triclinic C₄H₅BrClN₃ in P-1, #2, at 0.5 GPa by HISS → average electron effective mass 3.18 m_e